- zincblende carborundum, substitutional Be impurity at the C site, q = +4, Be displaced from the lattice site on relaxation, similar to a vacancy–interstitial complex: HSE06 (partly with r2SCAN force constants) + T-matrix (remark: not checked against measurements; the defect's scattering is probably a little low; a charged defect's resonance can depend on the cell's size; from a small supercell, whose images affect the defect strongly) lowest phonon scattering resonance frequency (sharp or broad) from phase-shift analysis 6.1 THz